Computed values

Task: estimate the DFT-PBE result for CuCoSbAs(11-20) surface (P3m1, trigonal) (5.7 Å slab) (remark: doubtful: it includes the strain energy of another functional's geometry).
Answer: E_surf 1.16 J/m²

Q: What does BLYP give for Ga3As2Sb(100) surface (I-4m2, tetragonal) (6.3 Å slab) (remark: doubtful: it includes the strain energy of another functional's geometry)?
A: The E_surf is 0.40 J/m².

Q: What does DFT-PBE give for zinc blende GaSb(110) surface (13.2 Å slab)?
A: The E_surf is 0.45 J/m².

Q: What does DFT (r2SCAN) give for the (100) surface of KH2N (P42/ncm) (7.4 Å film)?
A: The E_surf is 0.16 J/m².

Q: What does DFT (LDA) give for β-La(001) surface (10.3 Å slab) (remark: doubtful: it includes the strain energy of another functional's geometry)?
A: The E_surf is 0.87 J/m².

Q: What does AM05 give for the (010) surface of GaAl2As2P (Cm) (4.0 Å film) (remark: doubtful: it includes the strain energy of another functional's geometry)?
A: The E_surf is 0.59 J/m².

Q: What does PET-OMat-S (machine-learned potential) give for the (110) surface of AgGaTe2 (I-42d) (4.5 Å film)?
A: The E_surf is 0.19 J/m².

Q: What does MACE-MPA-0+D3(BJ) (machine-learned potential) give for t-ZrO2(100) surface (7.2 Å slab)?
A: The E_surf is 1.22 J/m².
Experiment gives ZrO2 (tetragonal, P42/nmc) a mean surface energy of 0.9 J/m² (nanostructure, surface enthalpy, nanocrystalline samples, area from XRD crystallite size, oxide melt solution calorimetry).

Task: estimate the SevenNet-l3i5 (machine-learned potential) result for the (110) surface of NbRu2Al (Fm-3m) (6.4 Å film).
Answer: E_surf 2.28 J/m²

Task: estimate the DFT (r2SCAN) result for ε-FeSi-type NiSi(001) surface (8.9 Å slab).
Answer: E_surf 0.90 J/m²

Q: What does DFT-PBEsol give for WTaN2(11-20) surface (P3m1, trigonal) (9.1 Å slab)?
A: The E_surf is 1.36 J/m².

Task: estimate the PET-OMAD-S (machine-learned potential) result for SnGe2Te3(010) surface (Cm, monoclinic) (4.3 Å slab) (remark: doubtful).
Answer: E_surf 0.26 J/m²

Q: What does MACE-MPA-0 (machine-learned potential) give for MnP-type IrSi(001) surface (12.5 Å slab)?
A: The E_surf is 2.11 J/m².

Task: estimate the MACE-MPA-0 (machine-learned potential) result for alpha-Ti(11-20) surface (P63/mmc, hexagonal) (4.3 Å slab).
Answer: E_surf 1.77 J/m²
Experiment gives Ti (P63/mmc) a mean surface energy of 1.7 J/m².

Task: estimate the PET-OMat-S (machine-learned potential) result for the (10-10) surface of MgSiN2 (R-3m) (6.5 Å film).
Answer: E_surf 2.96 J/m²

Task: estimate the DFT-PBEsol result for cubic double perovskite MoCaBa2O6(110) surface (8.8 Å slab).
Answer: E_surf 0.96 J/m²